First-principles data

Within rVV10, ClH2I3LuSc [P3m1, trigonal] (remark: without LO-TO splitting) is found to have a highest zone-center phonon frequency of 1048 cm⁻¹.
Within r2SCAN meta-GGA, BaRuO3 (barium ruthenium trioxide) [P63mc, hexagonal] (under biaxial strain of +1.5% in the (10-10) plane) is found to have a lattice constant c of 5.151 Å, a density of 6.396 g/cm³, a mean distance to the nearest neighbour of 2.153 Å, a shortest distance from O to its first shell of neighbours of 1.993 Å, a longest distance from O to its first shell of neighbours of 2.018 Å and a strain normal to the (10-10) plane of -0.773 %.
Within HSE06+D3, Kr [P63/mmc] (-1% uniaxial strain along [1-100]) is found to have a calculated smallest direct gap of 8.640 eV. Measurements on unstrained Kr (solid, Fm-3m) find a band gap of 11.6 eV (single crystal).
AsNb2P7Ta2 [P1, triclinic] was studied in DFT (PBEsol), where its formation energy equals -0.8 eV per atom.
Within DFT (PBEsol), Sr2CuNiO3Se [P4/nmm] is found to have a density of states within about 0.4 eV of the Fermi level of 0.417 states/eV per atom, a spin polarisation near the Fermi level of 7.26 % and a largest spin moment on one atom of 0.773 μB.
Within SG4, Ag3AsSe4 [P-43m, cubic] is found to have a shear modulus (Hill average) of 9.44 GPa, a Young's modulus (Hill average) of 26.84 GPa, an elastic constant C11 of 63.18 GPa, an elastic constant C12 of 53.50 GPa, an elastic constant C44 of 14.73 GPa and a Poisson's ratio (Hill average) of 0.421.
Within rev-vdW-DF2, As3HfNi4PTiZr [Pm, monoclinic] (under biaxial strain of +2% in the (001) plane) (remark: doubtful: the average over energy may be far from the value at the Fermi level itself, and can even change the other way) is found to have a density of states within about 0.4 eV of the Fermi level of 0.433 states/eV per atom.
Within r2SCAN meta-GGA, Hf2NiSi2 [C2/m] is found to have a volume of 15 Å³ per atom.
Within SevenNet-l3i5 (machine-learned potential), FeIn5Ni4 [P4/mmm, tetragonal] is found to have a bulk modulus of 122 GPa.
Within r2SCAN meta-GGA, Hf3ScBi2As2 [P3m1] is found to have a formation energy of -0.8 eV per atom.
CoNi4 [Immm, orthorhombic] (cell parameters taken from RuNi4) was studied in DFT (PBEsol), where its density of states within about 0.2 eV of the Fermi level equals 1.414 states/eV per atom, its spin polarisation near the Fermi level equals -76.29 % and its largest spin moment on one atom equals 1.761 μB.
Within MACE-MPA-0 (machine-learned potential), Ge4Ir8Li3Zn [I4/mmm, tetragonal] is found to have a lowest optical phonon at the zone centre (negative if imaginary) of 71.40 cm⁻¹.